Simulation summary

[HSE06-D3(BJ)//r2SCAN+rVV10] Si(100)-(2×1):H with one H per dimer atom, reaction Si-H* + Mo(PhEt)2 → Si-Mo(PhEt)(PhEt·H)* (Mo(PhEt)2 = bis(ethylbenzene)molybdenum), 1.18 nm² of surface per supercell (remark: r2SCAN+rVV10 missed its lab check on barriers; a lower path may exist; an electron probably moves on adsorption; crowded by its periodic images; the saddle may be that of another motion): E_a from the adsorbed state = 1.51 eV
[ωB97M-V//r2SCAN+rVV10] methylated a-SiO2 (SiOCH model) with 2.8 Si-CH3 and 1.4 OH per nm², reaction benzaldehyde → C7H6O(CH3)* (in which the surface's Si-C bond parts, with what it took from the surface in brackets), 1.45 nm² of surface per supercell (remark: r2SCAN+rVV10 missed its lab check on barriers; a lower, reacted state exists; one patch of a glass that a learned potential made; the slab may have a lower form): E_a from the adsorbed state = 3.17 eV